Simulation summary

Crystal  Space group  System  Theory  Remark  Result
zinc-blende gallium arsenide  -  complex formed by a Be-on-Ga substitution and a Sn-on-Ga substitution, charge 0, Cs symmetry, local vibrational mode: the 3rd highest of 3  HSE06 at r2SCAN's lattice  -  harmonic frequency calculated in the 64-atom host supercell with one k-point 457 1/cm
a-In–Ga–Zn–O with cation ratio In:Ga:Zn = 10:1:1  -  In atom (bonded to 6 O; 3.50 Å from the defect) at an O vacancy holding two H (charge +2; as one H on metal and a hydroxyl; the missing O was bonded to 2 Ga and 1 Zn; nearest metals Ga at 1.8 Å, Zn at 1.9 Å, Ga at 2.8 Å, Ga at 3.2 Å and In at 3.5 Å)  HSE06 on r2SCAN geometries  such values missed their lab check, which had only other elements; a learned potential made the glass  quadrupole coupling constant C_Q of ¹¹⁵In 271 MHz
4H-silicon carbide  -  complex formed by a Si-on-C antisite defect and an interstitial O atom, in its lowest form at each charge  DD-r2SCAN  not checked against measurements  lowest principal value of the force dipole tensor at defect charge q = -2, Fermi level at the top of the valence band (positive when it dilates the crystal) 31.0 eV; median eigenvalue of Pij for q = -2 and EF = Ev (positive = lattice expansion) 31.3 eV; maximum eigenvalue of the elastic dipole tensor Pij for q = -2 and EF = E_VBM (positive = expansive) 46.1 eV
Al2O3 film on a cation-terminated (001) In0.5Ga0.5As substrate  -  added F atom (bonded to 1 Ga at 1.87 Å and 1 Al at 2.10 Å with an angle of 120°; 0.5 Å into the amorphous Al2O3 from the interface) at a Ga dangling bond (backed by two As and one O) with added F (charge 0; at the interface) in a stack  PBEsol ΔSCF on HSE06 geometries  atoms' shifts narrowly missed their lab check; one small model of the interface; the alloy is an ordered stand-in  F 1s core-level energy below the In0.5Ga0.5As valence band maximum, with one-point calibration to experiment 684.16 eV
amorphous In-Ga oxide (In:Ga = 1:2)  -  O atom (of a hydroxyl; neighbours Ga at 1.86 Å (which has 4 O), In at 2.26 Å (5 O); H at 0.986 Å; 0.99 Å from the defect) at interstitial H (charge -1; as a hydroxyl; nearest metals Ga at 2.4 Å, In at 2.7 Å, Ga at 2.8 Å, Ga at 3.1 Å and Ga at 3.2 Å)  HSE06 on r2SCAN geometries  such values missed their lab check; a learned potential made the glass; metals trap two of the electrons, and in HSE06 such forms are almost never as stable as charge +1; includes a lasting rearrangement of the glass  ¹⁷O NMR quadrupolar coupling parameter C_Q 6.73 MHz; electric field gradient asymmetry parameter 0.67
Ti(CH3)Cl2* decomposition to Ti(CH3)Cl* + Cl* on the Si termination of C49-TiSi2(021) in the a < c < b cell setting  -  -  harmonic transition-state theory on optB88-vdW//rev-vdW-DF2  the same calculation in rev-vdW-DF2 missed its lab check on barriers; the surface itself rearranges; the saddle has no imaginary mode on a rigid slab; the barrier may be far too high, as the path may not begin at the reactant's lowest pose; the saddle is mainly another motion than the bond's breaking  base-10 logarithm of the forward reaction rate constant in s⁻¹ at 200 °C 6.1; base-10 logarithm of the forward reaction rate constant in s⁻¹ at 300 °C 7.2; base-10 logarithm of the forward reaction rate constant in s⁻¹ at 400 °C 8.0
W on Ga's site with added H near the interface of amorphous HfO2 on amorphous InGaZnO4  -  1.4 Å into the amorphous InGaZnO4 from interface 1  TASK  one site in one model; the glass itself may hold the carrier; includes a wider rearrangement of the stack; an unsure charge correction; not checked against measurements  +4/+2 CTL referenced to the VBM of amorphous InGaZnO4 2.47 eV
HI/Al-terminated RuAl(100) with an I precoverage of 5.6 nm⁻²  -  1.07 nm² cell  r2SCAN+rVV10//rev-vdW-DF2  the same calculation in rev-vdW-DF2 missed its lab check on clean surfaces; an adsorbed state may be short-lived; it binds differently on the clean surface  coverage-induced change in adsorption energy from the clean surface (positive if weaker) -0.18 eV
gaseous Mo(NtBu)2H  -  name: bis(tert-butylimido)hydridomolybdenum  binary-encounter-Bethe (BEB) theory on G0W0 levels//ωB97X-D3(BJ)  not checked against measurements  total electron ionization cross section at 50 eV 32.8 Å²; total electron ionization cross section at 70 eV 34.5 Å²; total electron ionization cross section at 100 eV 33.3 Å²; total electron ionization cross section at 200 eV 26.2 Å²; total electron ionization cross section at 500 eV 15.3 Å²; total electron ionization cross section at 1000 eV 9.25 Å²
H interstitial near the HfO2/GaAs(110) interface  -  1.7 Å into the amorphous HfO2 from interface 2, the lower (110) face of GaAs against HfO2, bonded to 1 O at charge +1, bonded to 1 Ga + 1 Hf at charge -1  HSE06  one site in one model; the H stays a proton, with its electrons on the stack's own atoms  net spin moment of the cell at charge 0 1 μ_B; d_min of the H atom (bond to O, q = 0) 0.995 Å; IAO charge of the H atom, charge state 0 0.38 e; max. Hirshfeld spin per atom (Ga, q = 0) 0.34 μ_B
a-In–Ga–Zn–O with cation ratio In:Ga:Zn = 1:1:2  -  O atom (bonded to 4 In; 2.95 Å from the defect) at an O vacancy with one H 4.3 Å away (charge -1; as H on metal; the missing O was bonded to 2 In and 2 Zn; the metals nearest to the vacant site are In at 1.7 Å, Zn at 1.9 Å, Zn at 2.0 Å, Zn at 2.6 Å and Zn at 3.3 Å)  LAK on r2SCAN geometries  such values missed their lab check; a learned potential made the glass; it may ionize in a larger cell; metals trap two of the electrons, and in HSE06 such forms are almost never as stable as charge +1; includes a lasting rearrangement of the glass; the sign means little, as η is near 1  ¹⁷O NMR quadrupolar coupling parameter C_Q -1.52 MHz
reactant complex of the gas-phase ligand exchange Co(Me-amd)2 + Zn(C2H5)2 → Co(Me-amd)(C2H5) + Zn(Me-amd)(C2H5)  -  quartet; Me-amd: N,N'-dimethylacetamidinate  r2SCAN-D4//ωB97X-D3(BJ)  not checked against measurements  relative enthalpy ΔH at 298 K (isolated reactants taken as zero) -59.3 kJ/mol
the reaction AlH2(N(CH3)2)* → AlH2* + N(CH3)2* on Al/Cu-terminated η2-CuAl(001) (axes b < c < a)  -  -  rev-vdW-DF2  this method puts whole depositions too far uphill  ΔE of reaction with adsorbates at infinite separation 0.45 eV
defect complex of an oxygen vacancy and an added nitrogen atom near the a-Al2O3/a-InGaZnO4 heterointerface  -  2.4 Å into the amorphous InGaZnO4 from interface 1  HISS  one site in one model; shallow levels aren't counted; includes a wider rearrangement of the stack; a more oxidized form may be more stable  equilibrium trap charge state with EF at Ev of a-InGaZnO4 5 e
gaseous MnH(CO)5  -  name: pentacarbonylhydridomanganese  G0W0@ωB97X-D3(BJ)//ωB97X-D3(BJ)  not checked against measurements  electron binding energy of occupied level 1, numbered downward from the highest with degenerate levels taken together 8.7 eV; electron binding energy of occupied level 2, numbered downward from the highest with degenerate levels taken together 9.1 eV; electron binding energy of occupied level 3, numbered downward from the highest with degenerate levels taken together 10.6 eV; electron binding energy of occupied level 4, numbered downward from the highest with degenerate levels taken together 14.5 eV; electron binding energy of occupied level 5, numbered downward from the highest with degenerate levels taken together 14.9 eV; electron binding energy of occupied level 6, numbered downward from the highest with degenerate levels taken together 15.0 eV
rutile germanium dioxide  P42/mnm, no. 136  complex formed by a N-on-O substitution and a N-on-O substitution, charge 0, spin 1, about C2h symmetry, nucleus: O with 3 Ge at 1.88 to 1.90 Å, 2.47 Å from the atom with the most spin, mean of 2 alike  PBEsol on HSE06 geometries  -  isotropic part of the ¹⁷O hyperfine tensor 2.40 MHz; anisotropic ¹⁷O hyperfine coupling constant b (A∥ = a + 2b) -1.21 MHz; CQ(¹⁷O) 7.21 MHz; Voronoi atomic spin population ρ 0.009 electrons